crystal  system  method  remark  intrinsic activation energy of the surface step, from the adsorbed reactant [eV]
decomposition of adsorbed Ru(CH2CHCHCH2)(CO)3 to adsorbed Ru(CH2CHCHCH2)(CO)2 and adsorbed CO on Ru(0001) with 10.1 preadsorbed O atoms per nm²  1.59 nm² cell  rev-vdW-DF2  this method missed its lab check on clean surfaces' barriers; a ligand is bound by another atom than usual; the barrier may be too high, as the path starts above the reactants' lowest state; the saddle has no imaginary mode on a rigid slab  0.46
reaction Rh(EtCp)(cod)* → Rh(cod)* + (EtCp)* on Rh(211) precovered with 11.2 H per nm²  1.78 nm² cell, cod: 1,5-cyclooctadiene  optB88-vdW//rev-vdW-DF2  the same calculation in rev-vdW-DF2 missed its lab check on clean surfaces' barriers; an adsorbate's ring lies on the surface, and has nearly left its metal  0.24
MoOCl4* → MoOCl3* + Cl* on Mo(321) precovered with 5.4 Al/nm²  1.11 nm² cell  optB88-vdW//rev-vdW-DF2  the same calculation in rev-vdW-DF2 missed its lab check on clean surfaces' barriers; an adsorbed state may be short-lived; it may split as it lands  0.00